Calculated properties

## PdPtTe10 [P-1]
r²SCAN results
density: 7.397 g/cm³
avg. NN distance r$_{NN}$: 2.809 Å
a: 6.660 Å
cell length b: 7.386 Å
c: 8.243 Å
mean separation ⟨d⟩ between platinum and its 6 closest neighbors: 2.740 Å

## ordered AgCd$_{0.5}$Zn$_{1.5}$Al$_{0.5}$Ga$_{0.5}$S$_4$ [P1, no. 1]
r²SCAN results
density: 4.301 g/cm³
avg. NN distance r$_{NN}$: 2.329 Å
a: 6.418 Å
cell length b: 6.677 Å
c: 7.905 Å
mean separation ⟨d⟩ between gallium and its 4 closest neighbors: 2.280 Å